DFT results

We ran DFT (r2SCAN) on the point defect Zn<sub>Al</sub> in TiMo<sub>5</sub>Al<sub>2</sub> [P-4m2, No. 115] (12.5% Zn) and found that its lattice constant a is 4.971 Å, its lattice constant c is 4.928 Å, its mean distance from the doped site to its 12 nearest neighbours is 2.769 Å and its change in volume per atom is -0.168 %.

When the point defect Ag<sub>Hf</sub> in hafnium disilicide (HfSi<sub>2</sub>) [C2/c, No. 15] (1 in 10) is calculated with DFT (r2SCAN), the substitution energy is 4.16 eV.

We ran DFT (LDA) on MgYScAl [F-43m, No. 216] and found that its calculated band gap is 0.00 eV.

We ran rev-vdW-DF2 on an atomically thin sheet of Hf<sub>2</sub>ZrSnS<sub>8</sub> [Pm, No. 6] (1 layer) and found that its mean electron effective mass is 0.32 electron masses.